Task: estimate the PBEsol+DMFT result for Sc4ZrTaCo6 [I4/mmm].
Answer: highest long-lived on-site d-electron moment in the paramagnetic (PM) phase 0.410 Bohr magnetons, instantaneous d-shell moment (maximum over sites) 1.473 Bohr magnetons and m*/m_band 1.663

Task: estimate the PBEsol+DMFT result for Ta3Ni4 [I4/mmm] (-2% uniaxial strain along [100]).
Answer: highest long-lived on-site d-electron moment in the paramagnetic (PM) phase 0.054 Bohr magnetons, instantaneous d-shell moment (maximum over sites) 1.041 Bohr magnetons and m*/m_band 1.133

Q: What does PBEsol+DMFT give for tetragonal Sc4TiCd5 [P4/mmm] ((110) biaxial strain, ε = -1%)?
A: The highest long-lived on-site d-electron moment in the paramagnetic (PM) phase is 0.791 Bohr magnetons, the instantaneous d-shell moment (maximum over sites) is 1.906 Bohr magnetons and the m*/m_band is 1.216.

Q: What does PBEsol+DMFT give for orthorhombic MnMoPtNi [Pmmm]?
A: The highest long-lived on-site d-electron moment in the paramagnetic (PM) phase is 2.049 Bohr magnetons and the instantaneous d-shell moment (maximum over sites) is 2.792 Bohr magnetons.

Task: estimate the PBEsol+DMFT result for trigonal Ta3CrW2C3 [P3m1].
Answer: highest long-lived on-site d-electron moment in the paramagnetic (PM) phase 0.267 Bohr magnetons, instantaneous d-shell moment (maximum over sites) 1.958 Bohr magnetons and m*/m_band 1.109

Task: estimate the PBEsol+DMFT result for trigonal BaRh2O6 [P-31m].
Answer: highest long-lived on-site d-electron moment in the paramagnetic (PM) phase 0.168 Bohr magnetons, instantaneous d-shell moment (maximum over sites) 1.470 Bohr magnetons and m*/m_band 1.140

Q: What does PBEsol+DMFT give for A15 V3Ir (+4.5% [110]/[001] shear strain)?
A: The highest long-lived on-site d-electron moment in the paramagnetic (PM) phase is 0.152 Bohr magnetons, the instantaneous d-shell moment (maximum over sites) is 1.853 Bohr magnetons and the m*/m_band is 1.232.

Task: estimate the PBEsol+DMFT result for triclinic Pt4PdNi7 [P-1].
Answer: highest long-lived on-site d-electron moment in the paramagnetic (PM) phase 0.387 Bohr magnetons, instantaneous d-shell moment (maximum over sites) 1.062 Bohr magnetons and m*/m_band 1.921

Task: estimate the PBEsol+DMFT result for orthorhombic HfMoW2Si4 [Pmmm].
Answer: highest long-lived on-site d-electron moment in the paramagnetic (PM) phase 0.101 Bohr magnetons, instantaneous d-shell moment (maximum over sites) 1.712 Bohr magnetons and m*/m_band 1.029

Task: estimate the PBEsol+DMFT result for trigonal PtNi2 [P-3m1].
Answer: highest long-lived on-site d-electron moment in the paramagnetic (PM) phase 0.424 Bohr magnetons, instantaneous d-shell moment (maximum over sites) 1.056 Bohr magnetons and m*/m_band 2.352

Q: What does PBEsol+DMFT give for NbWB2 [Amm2]?
A: The highest long-lived on-site d-electron moment in the paramagnetic (PM) phase is 0.051 Bohr magnetons, the instantaneous d-shell moment (maximum over sites) is 1.677 Bohr magnetons and the m*/m_band is 1.032.

Q: What does PBEsol+DMFT give for tetragonal MnFe [P4/nmm]?
A: The highest long-lived on-site d-electron moment in the paramagnetic (PM) phase is 1.537 Bohr magnetons and the instantaneous d-shell moment (maximum over sites) is 2.340 Bohr magnetons.